Calculated properties

Calculations on rhombohedral BaSr₂V₂O₈ (No. 160) with HSE06 (remark: doubtful: the cell and its end members may not have kept one structure) yield an energy relative to the composition-weighted average of Ba₃V₂O₈ and Sr₃V₂O₈ in their R-3m forms of 16.13 meV/atom.